DFT results

* LaScP (space group I4/mmm), Y substituting for Sc, 1 in 10: r2SCAN density of states within about 0.4 eV of the Fermi level 1.111 states/eV per atom
* Ge9C, (010)-oriented slab, about 8 Å thick: LDA (remark: doubtful: the gap is so narrow that the bands may be crossed or inverted) calculated band gap 0.13 eV
* orthorhombic Ca2TaPt3Si4 (space group C222), Ni_{Pt} (4-fold site), 1 in 9: r2SCAN density of states within about 0.4 eV of the Fermi level 0.391 states/eV per atom
* Sc5Co2 (space group C2/c), (001) surface, 9.5 Å film: HSE06 (remark: doubtful: it includes the strain energy of another functional's geometry) surface energy 1.38 J/m²
* MoFe2Al (space group Fm-3m): LDA (remark: not the ground state) net moment 0.17 μB per atom
* trigonal GeI2 (germanium diiodide) (space group P-3m1), two-dimensional crystal, 4 layers: TASK electron affinity 3.08 eV
* Ba2MgAl3Ge4 (space group P-4m2), neutral Ge vacancy (site 3 of 3), 30-atom cell, from the pure elements: SCAN (remark: doubtful: it includes the strain energy of another functional's geometry) defect formation energy 2.22 eV
* W2CrSe4Te2 (space group P3m1), Bi substituting for Se (site 1 of 4), 1 in 16: r²SCAN+rVV10 (remark: doubtful: the moment doesn't fit the electron count, so bands are partly filled on this k-mesh) net spin moment of the cell 11.14 μB, largest spin moment on one atom 3.098 μB
* Ge5Se3S3 (space group Cm): LDA density of states within about 0.4 eV of the Fermi level 0.391 states/eV per atom
* Ni3Au2Zn3 (space group P-4m2): PBEsol density of states within about 0.4 eV of the Fermi level 0.576 states/eV per atom
* ScBr3 (space group R-3), sheet, 3 layers: LDA electron affinity 4.63 eV
* tetragonal CoPtNi2 (space group P4/mmm), Ni_{Pt}^×, 32-atom cell, from the pure elements: SevenNet-0 (machine-learned potential) defect formation energy 0.46 eV